DFT results

compound  method  remark  result
one N2 molecule on free-standing single-layer graphene with one O-substituted nanopore (six C atoms of one ring removed, 6 edge C → O)  transition-state theory on HSE06-D3(BJ) on r2SCAN+rVV10 geometries  not checked against measurements; rough, by a factor of ten or more; no tunnelling  log10 of the rate of crossing the barrier through the sheet in s⁻¹ (per opening, from the gas at 1 bar, 25 °C) 2.2; log10 of the rate of crossing the barrier through the sheet in s⁻¹ (per opening, from the gas at 1 bar, 400 °C) 4.1
one Cl atom on freestanding N-doped porous graphene (one C₆ ring removed, N substituting for the 6 rim atoms)  transition-state theory on RPBE-D3(0) on r2SCAN+rVV10 geometries  not checked against measurements; rough, by a factor of ten or more; no tunnelling  log10 of the rate of crossing the barrier through the sheet in s⁻¹ (from where it lands, 25 °C) 0.1; log10 of the rate of crossing the barrier through the sheet in s⁻¹ (from where it lands, 400 °C) 6.7